Computed values

| crystal | space group | system | method | remark | surface energy per unit area [J m-2] |
|---|---|---|---|---|---|
| Li2CaI4 (010) | #12 | thickness t = 11.4 Å | PET-OMat-S (machine-learned potential) | - | 0.19 |
| AuCu2 (110) | #139 | thickness t = 4.3 Å | r²SCAN+SOC | doubtful: it includes the strain energy of another functional's geometry | 1.24 |
| Ir2InGa | P4/mmm | (110) surface, 10.5 Å film | r²SCAN+SOC | - | 1.60 |
| Cs2SnBr4I2 (100) | #139 | thickness t = 11.9 Å | PET-OMat-S+D3(BJ) (machine-learned potential) | - | 0.16 |
| PtSTe | P21/m | (001) surface, 13.4 Å film | TM | doubtful: it includes the strain energy of another functional's geometry | 1.05 |
| Hf2Ge (101) | #140 | thickness t = 6.1 Å | hybrid DFT (HSE06) | doubtful: it includes the strain energy of another functional's geometry | 2.20 |
| V4Cr5 (110) | #139 | thickness t = 6.1 Å | mBEEF | doubtful: it includes the strain energy of another functional's geometry | 3.07 |
| WPd12 | Im-3 | (001) surface, 7.3 Å film | r²SCAN+SOC | doubtful: it includes the strain energy of another functional's geometry | 1.82 |